Computed values

Crystal  Case  Method  Result
clean Ge(001)-2×1  reaction PH3(g) → PH2* + H* (dissociative adsorption) at neighbouring atoms of two dimers in one row (bare Ge and bare Ge), 2.56 nm² cell  r2SCAN+rVV10  d_P-Ge (new bond, final state) 2.35 angstrom; d_H-Ge (new bond, final state) 1.54 angstrom
H-covered Si(001)-2×1  reaction PH3(g) + H* → PH2* + H2(g) (exchange with a surface group; the two bonds swap partners) at a surface Ge atom next to Ge, 2.36 nm² cell  r2SCAN+rVV10  d_P-Ge (new bond, final state) 2.33 angstrom